First-principles data

monoclinic ordered BeZnTe<sub>0.5</sub>S<sub>1.5</sub> in No. 8 by PBEsol -> Te–neighbour distance averaged over the 4 closest atoms 2.478 Å, S–neighbour distance averaged over the 4 closest atoms 2.252 Å
Cd5HgS3TeSe2 in Cm by r2SCAN -> Te–neighbour distance averaged over the 4 closest atoms 2.784 Å, Se–neighbour distance averaged over the 4 closest atoms 2.662 Å
orthorhombic AgCuIn<sub>2</sub>Te<sub>2</sub>S<sub>2</sub> in No. 42 by r2SCAN -> Te–neighbour distance averaged over the 4 closest atoms 2.733 Å
triclinic ordered Cu<sub>2</sub>SiTe<sub>1.5</sub>Se<sub>1.5</sub> in No. 1 by HSE06 -> Te–neighbour distance averaged over the 4 closest atoms 2.561 Å
monoclinic ordered ZnSe<sub>0.25</sub>Te<sub>0.25</sub>S<sub>0.5</sub> in No. 8 by PBEsol -> Te–neighbour distance averaged over the 4 closest atoms 2.560 Å, S–neighbour distance averaged over the 4 closest atoms 2.362 Å
monoclinic BeZn<sub>2</sub>TeSe<sub>2</sub> in No. 8 by HSE06 -> Te–neighbour distance averaged over the 4 closest atoms 2.532 Å, Se–neighbour distance averaged over the 4 closest atoms 2.428 Å
MgCd2Te3 in Cc by HSE06 -> Te–neighbour distance averaged over the 4 closest atoms 2.827 Å
monoclinic ordered RhAsTe<sub>0.5</sub>Se<sub>0.5</sub> in No. 4 by HSE06 -> Te–neighbour distance averaged over the 4 closest atoms 2.577 Å, Se–neighbour distance averaged over the 4 closest atoms 2.525 Å
Cd8Zn2S2Te5Se3 in C2 by r2SCAN -> Te–neighbour distance averaged over the 4 closest atoms 2.766 Å, Se–neighbour distance averaged over the 4 closest atoms 2.634 Å
monoclinic ordered Mg<sub>0.25</sub>Zn<sub>0.75</sub>Se<sub>0.5</sub>Te<sub>0.25</sub>S<sub>0.25</sub> in No. 8 by PBEsol -> Te–neighbour distance averaged over the 4 closest atoms 2.611 Å, S–neighbour distance averaged over the 4 closest atoms 2.394 Å
triclinic ordered CuAlTe<sub>0.75</sub>Se<sub>0.25</sub>S in No. 1 by r2SCAN -> Te–neighbour distance averaged over the 4 closest atoms 2.571 Å
Zn6Hg2S6TeSe in Imm2 by HSE06 -> Te–neighbour distance averaged over the 4 closest atoms 2.596 Å
monoclinic ordered BeHg<sub>0.5</sub>Zn<sub>0.5</sub>Te<sub>1.25</sub>Se<sub>0.75</sub> in No. 8 by r2SCAN -> Te–neighbour distance averaged over the 4 closest atoms 2.575 Å, Se–neighbour distance averaged over the 4 closest atoms 2.485 Å
monoclinic ordered CdS<sub>0.2</sub>Te<sub>0.2</sub>Se<sub>0.6</sub> in No. 6 by r2SCAN -> Te–neighbour distance averaged over the 4 closest atoms 2.792 Å, Se–neighbour distance averaged over the 4 closest atoms 2.660 Å
Sn2TeSeO10 in C2 by HSE06 (remark: doubtful: two programs disagree under PBEsol) -> Te–neighbour distance averaged over the 4 closest atoms 1.802 Å
monoclinic Cd<sub>6</sub>Te<sub>5</sub>Se in No. 8 by r2SCAN -> Te–neighbour distance averaged over the 4 closest atoms 2.833 Å
monoclinic ordered Mg<sub>0.5</sub>Zn<sub>0.25</sub>Cd<sub>0.25</sub>Te<sub>0.25</sub>Se<sub>0.75</sub> in No. 8 by r2SCAN -> Te–neighbour distance averaged over the 4 closest atoms 2.718 Å